## near-interface V_O–H defect in the m-HfO₂(001)/a-SiO₂ stack, 0.5 Å from interface 2 in m-HfO₂
HSE06 results
remark: one site in one model
net spin magnetic moment in charge state -1: 0.00 μB
nearest-neighbour distance of the H atom (H–Hf), q = -1: 1.977 Å
net atomic charge on the H atom from IAO population analysis, charge state -1: -0.32 e

## amorphous In-Ga-Zn oxide (In:Ga:Zn = 3:1:2), O atom (neighbours Ga at 1.87 Å (which has 4 O), Zn at 1.99 Å (4 O), Zn at 2.14 Å (4 O), Ga at 2.14 Å (5 O)), defect-free, quenched sample 5, 1 eV broadening, energy scale calibrated to ZnO's measured peak
r2SCAN with half a core hole results
remark: not checked against measurements; a learned potential made the glass
O K-edge absorption intensity at the top of peak 1 of 4 (as a cross section): 1.41 Mb
peak absorption cross section at the oxygen K edge (2nd peak out of 4): 1.53 Mb
O K-edge XANES peak cross-section (peak 3 of 4): 0.44 Mb
maximum cross-section of the 4th of 4 peaks in the O K-edge absorption spectrum: 0.45 Mb

## oxygen vacancy near the a-La₂O₃/a-SiO₂ interface, 2.4 Å into the amorphous La2O3 from interface 1, total charge 0, reaction: the O vacancy + H2 → 2 H on its cations
r2SCAN+rVV10 results
remark: one path at one site in one model; the start was held apart, and is no minimum; a lower spin state wasn't relaxed; not checked against measurements
relative energy of the initial state (zero: separated neutral site and H₂ gas molecule): 0.04 eV

## BN (space group F-43m), Sc migration by the vacancy mechanism, path: the lowest for long-range travel, on B's site, paired with a vacancy of B, charge -3
r²SCAN results
remark: not checked against measurements
migration energy E_m at ΔV/V_0 = -1.5% (hydrostatic): 4.492 eV
migration energy E_m at ΔV/V_0 = +1.5% (hydrostatic): 4.467 eV
migration energy at -2% biaxial strain in the (001) plane for the most favorable orientation: 4.446 eV
migration energy at +2% biaxial strain in the (001) plane for the most favorable orientation: 4.334 eV
migration energy at -1% strain under uniaxial stress along [110], most favorable orientation: 4.483 eV
migration energy at +1% strain under uniaxial stress along [110], most favorable orientation: 4.342 eV

## TaF₅* on TaSi₂(101̄2) (Si-terminated) with 6.5 I per nm² pre-adsorbed, simulation cell of 1.53 nm² in the surface plane
RPBE//rev-vdW-DF2 results
remark: the same calculation in rev-vdW-DF2 missed its lab check on clean surfaces; the surface itself rearranges; an adsorbed state may be short-lived; the search may have missed a lower arrangement of the layer
E_ads (negative if bound): 0.14 eV

## bimolecular gas-phase exchange GeCl₄ + Ga(CH₃)₃ → GeCl₃CH₃ + Ga(CH₃)₂Cl
CCSD(T)//ωB97X-D3(BJ) results
remark: not checked against measurements
heat of reaction ΔH at 298 K: -100.6 kJ/mol

## InAlP₂ (space group P-4m2) in which Be replaces 6.25% of the In atoms (6.8×10²⁰ cm⁻³), ordered alloy supercell, periodic charge-neutral doping, pristine r2SCAN lattice constants, SOC not included
TASK on r2SCAN geometries results
remark: not checked against measurements
Fermi energy below the valence band edge for jellium doping of the pure host to the same hole density: 0.218 eV

## wurtzite gallium nitride (space group P6₃mc, hexagonal), pair made of calcium at the gallium position and arsenic at the nitrogen position (Ca_Ga–As_N), charge 0, spin 1/2, about C3v symmetry, nucleus: Ca with 4 N at 2.19 to 2.50 Å and 1 As at 2.63 Å, part of the defect, 2.63 Å from the atom with the most spin
r2SCAN on HSE06 geometries results
remark: the isotropic part lacks core polarization
⁴³Ca Fermi contact coupling: -19.8 MHz
anisotropic ⁴³Ca hyperfine constant b (A∥ = a + 2b): -5.63 MHz

## the gas-phase dissociation Co(CO)2(NO)(SMe2)⁺ → Co(CO)(NO)(SMe2)⁺ + CO
ωB97M-V//ωB97X-D3(BJ) results
remark: not checked against measurements; far from the other functionals; spin-contaminated
reaction energy for dissociation at 0 K: 0.87 eV

## 2H-MoSe2 (P63/mmc) with Si on 2.08% of the Se sites (6.7×10²⁰ cm⁻³), bulk layered crystal, periodic array of neutral dopants, at the undoped r2SCAN+rVV10 lattice, no spin-orbit coupling
r2SCAN on r2SCAN+rVV10 geometries results
remark: not checked against measurements
calculated bandgap of the undoped material: 0.998 eV

## bare (111)-oriented Al, band of the symmetric C-H stretch of CH3 bonded to Si (3 modes per cell) at the reacting site before the step SiMe3* → SiMe2* + Me* (earlier: SiMe3(NMe2) dissociates at its bond to NMe2), lateral cell size 1.1 nm²
r2SCAN+rVV10 results
remark: not checked against measurements
integrated IR absorption intensity per cell, polarised along the surface normal: 16 km/mol

## In diffusion along the Σ3 (111)[1-10] symmetric tilt grain boundary in fcc Cu
GGA-PBEsol results
remark: the same calculation in r2SCAN missed its lab check
substitutional In energy relative to the most stable In site there: 0.00 eV
energy of the In–vacancy pair on the Cu lattice sites above the In ground-state configuration there: 0.95 eV

## amorphous Ga-Zn mixed oxide with a molar Ga-to-Zn ratio of 5:1, Ga atom (bonded to 4 O at 1.85 to 1.87 Å), quenched structure 8, no defects
r²SCAN results
remark: such values missed their lab check; a learned potential made the glass
⁷¹Ga quadrupolar coupling constant C_Q: 11.5 MHz
electric field gradient asymmetry parameter: 0.79

## amorphous In-Zn mixed oxide with a molar In-to-Zn ratio of 1:5, O atom (bonded to 2 In and 1 Zn; 3.28 Å from the defect) at two interstitial H from a split H2 (charge 0; as one H on metal and a hydroxyl; the metals nearest to either H are Zn at 1.7 Å, Zn at 1.7 Å, Zn at 2.3 Å, Zn at 2.4 Å and Zn at 2.6 Å)
r²SCAN results
remark: not checked against measurements; a learned potential made the glass; with the core hole its sign may differ
ΔE_B(O 1s, initial state) with respect to the pristine-film O average: -0.42 eV
ΔE_B(O 1s, initial state) with respect to the same site in the defect-free cell: -0.14 eV

## monoclinic HfO2 (space group P21/c), Sc on Hf's site next to W on Hf's site, in its lowest form at each charge
HSE06 results
remark: the supercell may bias an open shell's anisotropy; not checked against measurements
algebraically smallest eigenvalue of P_ij, the elastic dipole tensor, in the 0 charge state (positive if the crystal expands): -8.5 eV
median of the three elastic dipole tensor eigenvalues for the defect with charge 0 (positive when the crystal tends to expand): -6.2 eV
maximum eigenvalue of the elastic dipole tensor P_ij for q = 0 (positive = expansive): -4.9 eV

## transfer of the cyclo[CCHCHCHCH] ligand from adsorbed Ir(cyclo[CCHCHCHCH])(C₂H₄)₂ to the Al/Ir-terminated IrAl(110) surface to leave adsorbed Ir(C₂H₄)₂
harmonic transition-state theory on rev-vdW-DF2 results
remark: this method missed its lab check on barriers; an adsorbate's ring lies on the surface, and has nearly left its metal
log10 k_fwd (s⁻¹) at 200 °C: 5.2
log10 k_fwd (s⁻¹) at 300 °C: 6.8
log10 k_fwd (s⁻¹) at 400 °C: 7.8

## cubic ruthenium monosilicide (space group Pm3̄m, cubic), vacancy-assisted tantalum migration, substituting for Si, as a complex with a vacant Si site
RPBE on r2SCAN geometries results
remark: not checked against measurements; activation energies built on it missed their lab check
barrier to long-range 3D migration: 4.11 eV
highest transition-state energy among the impurity hops, referenced to the ground-state impurity–vacancy complex: 4.11 eV

## hexagonal tantalum diboride (space group P6/mmm, hexagonal), rhenium interstitial defect (Reᵢ)
optB86b-vdW on r2SCAN geometries results
remark: not checked against measurements; it pushes an atom of B off its site
solution energy of Re relative to bulk Re: 8.21 eV

## F-covered monoclinic ZrO₂(1̄11), 18.0 F atoms/nm², ligand transfer F* + AlCl2(CH3) → Cl* + AlFCl(CH3), which hands Cl to a top Zr atom (originally bonded to 5 F and 3 O), lateral cell area of 1.33 nm²
transition-state theory on r2SCAN+rVV10 results
remark: this method missed its lab check on barriers; a higher saddle may lie on the way; the barrier may be largely the molecule's release from another site; the products lie above the transition state; the starting site has a lower form; the surface is metastable, as it has a lower form
common logarithm of the elementary-step rate constant in s⁻¹ at 150 °C, referenced to the adsorbed state: 6.4
common logarithm of the elementary-step rate constant in s⁻¹ at 250 °C, referenced to the adsorbed state: 7.5
common logarithm of the elementary-step rate constant in s⁻¹ at 350 °C, referenced to the adsorbed state: 8.3

## aqueous conversion of [Ru(C2H6O7P2)(H2O)4] (octahedral, singlet, ligand bound by 2 phosphoryl O, protonated at alcohol O and phosphoryl O ×2) to [Ru(C2H6O7P2)(H2O)5] (octahedral, singlet, ligand bound by 1 phosphoryl O, protonated at alcohol O and phosphoryl O ×2), balanced by liquid water; ligand, in any protonation state: 1-hydroxyethane-1,1-diphosphonate
ωB97M-V/SMD//B3LYP-D4 with no outer waters results
remark: not checked against measurements
ΔG° at 25 °C: 11.4 kJ/mol

## amorphous In-Ga oxide (In:Ga = 1:2), O atom (bonded to 2 In and 2 Ga at 1.90 to 2.49 Å), defect-free, quenched sample 6
HSE06 on r2SCAN geometries results
remark: such values missed their lab check; a learned potential made the glass
¹⁷O C_Q: -3.61 MHz

## a-In–Ga–Zn–O with cation ratio In:Ga:Zn = 5:1:6, O atom (neighbours Ga at 1.82 Å (which has 5 O), Zn at 1.94 Å (4 O), In at 2.10 Å (6 O)), pristine, quenched model 6, 1 eV broadening, energies calibrated against the measured ZnO peak
r2SCAN with half a core hole results
remark: not checked against measurements; a learned potential made the glass
O K-edge absorption intensity at the top of peak 1 of 4 (as a cross section): 0.94 Mb
peak absorption cross section at the oxygen K edge (2nd peak out of 4): 1.13 Mb
O K-edge XANES peak cross-section (peak 3 of 4): 0.85 Mb
maximum cross-section of the 4th of 4 peaks in the O K-edge absorption spectrum: 0.73 Mb

## H-covered Si₀.₅Ge₀.₅(100) surface (2×1, 1 H on each dimer atom), etch step (*Ge)(*Si)Ge(OH)2 + H2O(g) → (*Ge)Ge(OH)3 + *SiH (H2O breaking the Ge-Si back bond; once the site has reacted with 1 H2O), at the Ge that loses its 2.40 Å bond, starting from O at 1.79 and 1.80 Å, Si at 2.40 Å and Ge at 2.44 Å, 1.22 nm² surface cell
RPBE//r2SCAN+rVV10 results
remark: r2SCAN+rVV10 missed its lab check on barriers; one random arrangement of the alloy
E_a (from the adsorbed state): 1.67 eV
relative TS energy (separated reactants = 0): 1.48 eV
E_a,rev: 1.04 eV

## bare (110) face of InP, surface In atom (bonded to 3 P, and to N of the adsorbate; 0.3 Å below the adsorbate-free surface's top heavy atom) beside intact adsorbed HfCp(NMe2)3, θ = 0.68 nm⁻²
r2SCAN on r2SCAN+rVV10 geometries results
atoms-in-molecules (AIM) charge on In in the ground state: 1.01 e
In Bader charge (core-hole state, incl. hole charge): 1.18 e